| Crystal | Space group | Theory | Shear modulus (Hill average) [GPa] | Young's modulus (Hill average) [GPa] | Poisson's ratio (Hill average) | Longitudinal speed of sound in a polycrystal [km/s] | Transverse speed of sound in a polycrystal [km/s] | Elastic Debye temperature [K] |
|---|---|---|---|---|---|---|---|---|
| Bi2Ba5O2 | C2/m | MACE-MPA-0 (machine-learned potential) | 13.42 | 34.28 | 0.277 | 2.749 | 1.526 | 152.7 |